{"compound": "TS of the protolysis Ti(CH3)Cl3(g) + HCl(g) → TiCl4(g) + CH4(g)", "system": "on the S = 0 spin surface", "method": "ωB97X-D3(BJ)", "r_H–C (forming bond) [angstrom]": 1.57, "MBO of the forming H–C bond": 0.21}
{"compound": "the transition state of the gas-phase protolysis Ru(C2H5)Cp(CO)2 + HCOOH → Ru(HCOO)Cp(CO)2 + C2H6", "system": "singlet path, step 1 of 2", "method": "ωB97X-D3(BJ)", "hydrogen–carbon distance for the bond that the reaction forms [angstrom]": 1.29, "H-C Mayer bond order (bond formed by the reaction)": 0.44}
{"compound": "the transition state of the gas-phase protolysis Zn(CH3)2 + HCl → Zn(CH3)Cl + CH4", "system": "singlet path", "method": "ωB97X-D3(BJ)", "r_H–C (forming bond) [angstrom]": 1.55, "MBO of the forming H–C bond": 0.27}
{"compound": "the transition state of the gas-phase silylation Ir(EtCp)(cod) + SiH4 → Ir(SiH3)(cod) + EtCpH", "system": "singlet path, step 2 of 2; EtCpH: 1-ethylcyclopentadiene, cod: 1,5-cyclooctadiene", "method": "ωB97X-D3(BJ)", "hydrogen–carbon distance for the bond that the reaction forms [angstrom]": 1.52, "H-C Mayer bond order (bond formed by the reaction)": 0.40}